Simulation summary

## H₂ at the CH₃-terminated Si(111) surface, one CH₃ per topmost Si, undissociated, 0.87 molecules/nm²
r²SCAN+rVV10 results
surface preparation energy (distortion to the adsorption geometry): 0.00 eV
ΔE_def of the adsorbate: 0.00 eV
interaction term of the adsorption energy, with adsorbate and surface in their deformed geometries: -0.03 eV
nonlocal correlation contribution to the adsorption energy (dispersion): -0.02 eV
change in zero-point vibrational energy on adsorption: 0.02 eV
highest harmonic ν̃ of the adsorbate: 4417 cm^-1

## H₂ on GaN(0001) with 75% of top Ga sites capped by NH₂ and 25% by NH₃, undissociated, 0.95 molecules/nm²
r²SCAN+rVV10 results
remark: the slab has an unscreened polarization field
surface preparation energy (distortion to the adsorption geometry): 0.00 eV
ΔE_def of the adsorbate: 0.00 eV
interaction term of the adsorption energy, with adsorbate and surface in their deformed geometries: -0.05 eV
nonlocal correlation contribution to the adsorption energy (dispersion): -0.03 eV
change in zero-point vibrational energy on adsorption: 0.05 eV
highest harmonic ν̃ of the adsorbate: 4368 cm^-1

## TiN(111) with a full layer of F in place of the next N layer, with adsorbed CO, undissociated, 1.08 molecules/nm²
r²SCAN+rVV10 results
remark: an idealized termination; a bond of the surface opens
surface preparation energy (distortion to the adsorption geometry): 2.87 eV
ΔE_def of the adsorbate: 1.01 eV
interaction term of the adsorption energy, with adsorbate and surface in their deformed geometries: -4.08 eV
nonlocal correlation contribution to the adsorption energy (dispersion): -0.25 eV
change in zero-point vibrational energy on adsorption: 0.09 eV
highest harmonic ν̃ of the adsorbate: 1406 cm^-1

## SiMe4 adsorbed on bare GaAs(110), undissociated, 0.74 molecules/nm²
r²SCAN+rVV10 results
surface preparation energy (distortion to the adsorption geometry): 0.01 eV
ΔE_def of the adsorbate: 0.03 eV
interaction term of the adsorption energy, with adsorbate and surface in their deformed geometries: -0.51 eV
nonlocal correlation contribution to the adsorption energy (dispersion): -0.31 eV

## W(NtBu)2(NMe2)2 adsorbed on Ge(100)-(2×1), with one H on each dimer atom, undissociated, 0.39 molecules/nm²
r²SCAN+rVV10 results
surface preparation energy (distortion to the adsorption geometry): 0.01 eV
ΔE_def of the adsorbate: 0.02 eV
interaction term of the adsorption energy, with adsorbate and surface in their deformed geometries: -0.76 eV
nonlocal correlation contribution to the adsorption energy (dispersion): -0.59 eV